the product complex of the gas-phase silylation WOF4 + SiH4 → WO(SiH3)F3 + HF, singlet
functional: ωB97X-D3(BJ)
r(H–F) for the bond made in the reaction: 0.94 Å
hydrogen-fluorine bond order from Mayer analysis for the bond that the reaction forms: 0.91

the gas-phase dissociative electron attachment e⁻ + EtCHO → CH2CH2CHO⁻ + H, parent molecule: propanal
functional: ωB97M-V//ωB97X-D3(BJ)
remark: not checked against measurements
0 K thermochemical threshold energy: 3.69 eV

amorphous Ga-Zn-O with Ga:Zn = 5:1, Zn atom (neighbours O at 1.94, 1.94, 2.07 and 2.20 Å; nearest metal Ga at 3.12 Å; 2.19 Å from the defect) at an O vacancy (charge +1; the missing O was bonded to 3 Ga and 1 Zn; nearest metals Ga at 1.6 Å, Zn at 2.2 Å, Ga at 2.5 Å, Ga at 2.5 Å and Ga at 3.2 Å)
functional: r2SCAN meta-GGA
remark: not checked against measurements; a learned potential made the glass; the isotropic part lacks core polarization; this form is never the stable one in HSE06
Fermi contact term a_iso for ⁶⁷Zn: 7.1 MHz
principal ⁶⁷Zn HFCC (smallest in magnitude): 5.2 MHz
intermediate-magnitude principal value of the ⁶⁷Zn hyperfine tensor: 6.5 MHz
⁶⁷Zn hyperfine principal value (largest in magnitude): 9.8 MHz

loss of one H atom from adsorbed AlHCl2 to the Al/Co-terminated CoAl(110) surface, leaving AlCl2* and H*
functional: harmonic transition-state theory on rev-vdW-DF2
remark: this method missed its lab check on barriers
log10 of the reverse rate constant in s⁻¹ at 300 °C, per site at unit coverages: 11.8
log10 of the reaction probability per incident gas molecule at 300 °C: 0.0

surface reaction SiH2I2(ads) → SiHI2(ads) + H(ads) on Ni/Si-terminated NiSi(111) with 2.6 Si adatoms per nm², simulation cell of 1.16 nm² in the surface plane
functional: harmonic transition-state theory on RPBE//rev-vdW-DF2
remark: DFT didn't follow the whole path; the reactant is unbound in this method, so this means little
log10 of the forward rate constant in s⁻¹ at 200 °C: 7.0
log10 of the forward rate constant in s⁻¹ at 300 °C: 7.8
log10 of the forward rate constant in s⁻¹ at 400 °C: 8.4

the aqueous cleavage of the Si-Cl bond of Si(SiH3)3-Cl (a cluster model of silicon after a halogen's etch) by HF2⁻, 3 further explicit waters, etchant at 1 mol/L, direct path with no adduct
functional: r²SCAN-D4/SMD//B3LYP-D4
remark: this method missed its lab check; rough, as its top isn't a saddle
ΔG‡ at 25 °C (maximum rise in G from the reactants or any prior on- or off-path minimum): 67.8 kJ mol⁻¹
log10 of the Eyring rate constant per bond (s⁻¹) at 25 °C and 1 M etchant: 0.9

amorphous In-Ga-Zn oxide (In:Ga:Zn = 2:1:3), O atom (bonded to 1 In and 3 Zn; 2.84 Å from the defect) at an O vacancy holding one H (charge +1; as H on metal; the missing O was bonded to 2 In and 1 Zn; nearest metals Zn at 1.8 Å, In at 2.0 Å, In at 2.3 Å, In at 3.3 Å and Zn at 3.5 Å)
functional: r2SCAN meta-GGA
remark: such values missed their lab check; a learned potential made the glass
oxygen-17 quadrupolar coupling C_Q: -2.08 MHz
asymmetry parameter η of the electric field gradient tensor: 0.89

aqueous species Al(C3H2O4)(H2O)4⁺, octahedral, singlet, ligand bound by 2 carboxyl O; ligand, in any protonation state: malonate
functional: ωB97M-V/SMD//B3LYP-D4 with no outer waters
HOMO energy: -10.139 eV
LUMO energy level (E_LUMO, potentially a diffuse state): 0.393 eV
continuum solvation energy: -521.3 kJ mol⁻¹
μ (center-of-mass origin): 23.25 D